Computed values

TeF4 (C2/c)
functional: r2SCAN+rVV10
effective hole mass along the crystallographic c axis: 1.0 m_0
m_h* normal to the bc plane: 21 m_0

TiO2 (Pnma)
functional: DFT-r2SCAN
hole effective mass along b: 1.9 m_0
effective hole mass along the crystallographic c axis: 4.0 m_0
a-axis hole mass m_h,a: 7.5 m_0
experimental value: TiO2 (anatase, I41/amd): hole mass = 0.8 m_e, hole mass = 0.8 m_e (298 K)

RaPr2PdO5 (P4/mbm)
functional: DFT-r2SCAN
basal-plane hole effective mass: 5.8 m_0
effective hole mass along the crystallographic c axis: 2.9 m_0

Ca2VN3 (C2/c)
functional: DFT-r2SCAN
hole effective mass at 44° from the a axis: 0.85 m_0
hole effective mass at 44° from the normal to the ab plane: 2.3 m_0
hole effective mass along b: 2.6 m_0

Sr3LaV2O8 (Amm2)
functional: r2SCAN+U
a-axis hole mass m_h,a: 1.8 m_0
hole effective mass along b: 2.5 m_0

Rb2Cu2GeCl6 (C2/m)
functional: r2SCAN+rVV10
effective mass of holes at an angle of 13° to [10−1]: 2.0 m_0
hole effective mass along b: 2.0 m_0
effective mass of holes at an angle of 20° to [101]: 5.2 m_0

InSiPo (R-3m)
functional: r2SCAN+rVV10
basal-plane hole effective mass: 1.1 m_0
effective hole mass along the crystallographic c axis: 0.14 m_0

CsZn2SbBr8 (R-3)
functional: r2SCAN+rVV10
basal-plane hole effective mass: 7.4 m_0
effective hole mass along the crystallographic c axis: 10 m_0

LiNbO3-type ZnGeO3
functional: DFT-r2SCAN
basal-plane hole effective mass: 2.5 m_0
effective hole mass along the crystallographic c axis: 4.5 m_0

SrPbZn2F8 (I-4)
functional: DFT-r2SCAN
basal-plane hole effective mass: 8.0 m_0
effective hole mass along the crystallographic c axis: 2.2 m_0

KLiPbO2 (C2/m)
functional: r2SCAN+rVV10
hole effective mass at 19° from the normal to the ab plane: 1.3 m_0
hole effective mass along b: 3.2 m_0
hole effective mass at 19° from the a axis: 9.0 m_0

InGaWO6 (P-31c)
functional: DFT-r2SCAN
basal-plane hole effective mass: 7.7 m_0
effective hole mass along the crystallographic c axis: 2.1 m_0